ωB97M-V/SMD//B3LYP-D4 with no outer waters run on [Zn(C2H7O7P2)(H2O)4]+ in water, octahedral, singlet, ligand bound by 2 phosphoryl O, protonated at alcohol O and phosphoryl O ×3; ligand, in any protonation state: 1-hydroxyethane-1,1-diphosphonate finished: intrinsic atomic orbital charge on Zn = 1.57 e, intrinsic atomic orbital charge on the 1-hydroxyethane-1,1-diphosphonate ligand = -0.84 e, mean intrinsic atomic orbital charge per water ligand = 0.07 e, intrinsic atomic orbital charge on the most positive H = 0.443 e
ωB97X-D3(BJ) run on gaseous TiHF3⁺, doublet, rearranged, cation of: trifluorohydridotitanium finished: Ti-H distance = 2.903 Å, shortest Ti-F distance = 1.732 Å
r²SCAN+rVV10//rev-vdW-DF2 run on reaction Hf(N(CH3)2)N* + H* → HfN* + HN(CH3)2* on Hf/N-terminated HfN(100) (remark: the same calculation in rev-vdW-DF2 missed its lab check; the program warned about an electronic state; the saddle is only one stage's, and another may be higher; DFT didn't follow the whole path) finished: activation barrier from the separately adsorbed reactants = 2.07 eV
r²SCAN run on phosphorus at the coincidence-lattice interface between Mo(110) and the Si-terminated (111) face of cubic 3C-SiC, 1 solute per 0.84 nm², 6:5 surface unit cell match, twist angle 19.5°, SiC strain 2.3% and 0.2% (remark: this method missed its lab check; an idealized interface, with no sites tried inside the SiC; includes a transfer of charge that parted faces wouldn't have) finished: Rice-Wang change in the work of separation per solute atom (negative if embrittling) (solute on the SiC fracture surface) = -0.79 eV, change in the work of separation per area (solute on the SiC fracture surface) = -0.15 J/m²